Computed values

At the r2SCAN level, Y on Hf's site next to Zr on Hf's site in monoclinic HfO2 (space group P21/c) (charge -1, atom: Y with 7 O at 2.17 to 2.35 Å, part of the defect) shows an Y Bader charge q (ground state) of 2.23 e.
At the RPBE on r²SCAN+rVV10 geometries level, the short-circuited TaC(111)/Pca2_1-ZrO2(001)/TaC(111) heterostructure with each electrode terminated by its C plane (8 cation planes thick, rock-salt TaC strained to fit the film, abrupt single-domain model, polarization counted from cubic fluorite) (remark: the same calculation in r2SCAN+rVV10 missed its lab check; an electrode reconstructed; includes any change in the interface's bonding) shows an n-type Schottky barrier for P away from the electrode relative to P toward it of -0.37 eV.
According to a mean-field microkinetic model on rev-vdW-DF2 (worse than guessing on published processes), thermal ALD of ZrSi2 on Si-terminated ZrSi2(021) (axes c < a < b) from ZrCp2Cl2, then SiH4 (doses: 10 Pa for 2 s then 100 Pa for 10 s, with 5 s purges) (remark: this model missed its lab check; the model has no sink for the precursor's carbon, so any that stays limits growth; no growth of ZrSi2, with solid SiC favoured; that may be false, as this functional puts deposition too far uphill) has a net Si atom uptake per ALD cycle at 400 °C of 0.00 atoms/nm² and a net Zr atom uptake per ALD cycle at 400 °C of 0.00 atoms/nm².
At the r²SCAN molecular dynamics level, the recoil ejection of Si from the surface of amorphous SiO2 with 4.1 Si-CH3 per nm² (kick along the outward normal to the Si atom, which has 4 Si-O bonds to the surface and lies 5.60 Å below the highest atom, 1.45 nm² cell at 0 K, one trajectory after a recoil of 28.22 eV) (remark: a learned potential made the glass) shows a potential energy change at 38.49 fs of 20.20 eV, a potential energy change at 47.49 fs of 21.57 eV, a potential energy change at 57.99 fs of 22.79 eV, a potential energy change at 71.49 fs of 23.83 eV, a potential energy change at 86.49 fs of 24.32 eV and a potential energy change at 101.49 fs of 23.93 eV.
According to r²SCAN+rVV10//rev-vdW-DF2, the reaction Mo(Cp)* + H* → Mo* + CpH* on Mo/N-terminated β-Mo2N(001) (remark: the same calculation in rev-vdW-DF2 missed its lab check; a lower minimum lies just before the saddle; only an estimate, as no saddle converged) has an ETS − EIS, with the reactants adsorbed separately as the initial state of 1.74 eV.
According to r2SCAN, Cl on O's site in amorphous In-Ga-Zn oxide (In:Ga:Zn = 10:1:1) (remark: a learned potential made the glass; not checked against measurements; the sites that gave a value needn't be typical; some of the neutral vacancies are shallow in r2SCAN, and may ionise in a larger cell) has a standard deviation over sites of the Fermi level, counted upwards from the conduction band minimum, at which the ion takes two electrons and parts into a neutral O vacancy and a distant ion (charge +1) of 0.60 eV.
According to PBEsol ΔSCF on r²SCAN+rVV10 geometries, an O atom (in C2H5O; bonded to C, and to Si of the surface) of reacted Si(OEt)4 (split into C6H15FO3Si (with F from the slab, with no bond to the surface) and C2H5O (on Si)) on silicon (100) surface in the 2×1 reconstruction with one fluorine atom bonded to each dimer atom (coverage 0.85 per nm²) (remark: not checked against measurements; other products may be lower) has an O 1s XPS chemical shift with respect to gaseous tetraethyl orthosilicate (O bonded to C and Si) of -0.31 eV.
At the G₀W₀@r²SCAN + r²SCAN relaxation energies level, a substitutional Re impurity at the Zn site (ReZn) in zincblende zinc selenide (space group F-43m) (remark: spin-orbit coupling matters here, and is left out; less sure for a partly filled d or f shell; the host's gap may be too narrow; not converged with the cell's size; not checked against measurements) shows a transition level ε(2+/+) measured from the VBM of 0.80 eV.